Formula; Space group; System; Method; Remark; Result
gaseous Cu(nacnac)(CO)⁻; -; doublet, anion of: carbonyl(N,N'-dimethyl-2,4-pentanediiminato)copper; ωB97X-D3(BJ); "more diffuse functions might bind the anion more; the ion is at best metastable"; E_ZPE 5.430 eV
Gd- and F-doped o-Hf₀.₅Zr₀.₅O₂ (Pca2₁), Gd on 3.12% of cation sites and F on 1.56% of anion sites; -; σ = 0, Zr₁₆Hf₁₅GdO₆₃F SQS (one configuration), monodomain, direction 1 = longest axis, direction 3 = +P defined from the fluorite structure; r2SCAN+rVV10; not checked against measurements; "C11 385 GPa; C22 396 GPa; C33 383 GPa; C23 130 GPa; C13 114 GPa; C12 151 GPa"
reaction Rh(MeCp)(chd)* → Rh(cyclo[C(CH2)CHCHCHCH])(chd)* + H* on Rh(211); -; chd: 1,3-cyclohexadiene; harmonic transition-state theory on rev-vdW-DF2; this method missed its lab check on barriers; "lg(k_fwd/s⁻¹) at 200 °C 9.0; lg(k_fwd/s⁻¹) at 300 °C 9.7; lg(k_fwd/s⁻¹) at 400 °C 10.1; log10 of the reactive sticking probability at 300 °C 0.0"
interstitial hydrogen in amorphous indium gallium zinc oxide (In:Ga:Zn = 3:1:1); -; average over sites, Fermi energy at the conduction band bottom, with respect to ½H₂; DFT-HSE06; "a learned potential made the glass; not checked against measurements; some of its traps are shallow in r2SCAN, and may ionise in a larger cell"; E_form, charge state -1 0.91 eV
amorphous Al₂O₃ with a surface fluorine density of 7.2 nm⁻²; -; "surface F atom (bonded to 2 Al; 1.5 Å below the adsorbate-free surface's top heavy atom) beside reacted NF3 (split into NO (with O from the slab, with no bond to the surface) and 3 × F (on Al)), adsorbed at an areal density of 0.90/nm²"; HSE06 ΔSCF on r2SCAN+rVV10 geometries; "its lab check passed, but had no case like this; one small patch, and a learned potential made the glass; the surface is metastable, as it has a lower form; other products may be lower"; binding energy E_b of the fluorine 1s level with respect to the vacuum level of the surface without adsorbates (calibrated to one measured line) 692.13 eV
HBr-treated amorphous InGaZnO₄ (bare before treatment, 12.0 HBr/nm² adsorbed); -; lateral cell area of 1.16 nm²; RPBE//r2SCAN+rVV10; "a rebuilt layer, which a real surface needn't reach; one patch of a glass that a learned potential made"; ΔV_vac relative to the unmodified surface, referenced to the bulk-like potential in the slab interior 1.26 eV
ScAl7N8; Cm; Mo on Al's site, an ordered alloy, on the 2a site with 4 N neighbours at a mean 1.91 Å; DFT-r2SCAN; the spin is unsure; "number of unpaired electrons in the +3 charge state 0.0; number of unpaired electrons in the +2 charge state 1; number of unpaired electrons in the +1 charge state 2; number of unpaired electrons in the 0 charge state 3; number of unpaired electrons in the -1 charge state 4; number of unpaired electrons in the -2 charge state 3"
SiH(GeH₃)(OH)–GeH₃ + H2O (aqueous Si–Ge cleavage, SiGe cluster model); -; model with 3 extra explicit waters, reacting directly in pure water without forming an adduct; DLPNO-CCSD(T)/CBS//B3LYP-D4 plus ωB97M-V/SMD solvation; this method missed its lab check; "reactant-complex free energy at 25 °C, referenced to the free reactants 15.7 kJ mol⁻¹; ΔG(separated reactants → TS1) at 25 °C for Si–Ge cleavage with Si–O formation and H transfer 94.6 kJ mol⁻¹; intermediate free energy referenced to the free reactants (bond broken, entering group bonded to the centre, 25 °C) 75.7 kJ mol⁻¹; relative Gibbs energy of the post-reaction complex (25 °C, separated reactants as zero) -64.2 kJ mol⁻¹"